DFT results

With HSE06 hybrid DFT, we obtain for neutral Ge_P in a sheet of GeP (germanium monophosphide) (48-atom supercell) (remark: doubtful: a missing or small moment may come from starting with too little spin, or none) a theoretical largest gap near E_F of 1.767 eV and a theoretical occupied-unoccupied gap of 0.000 eV.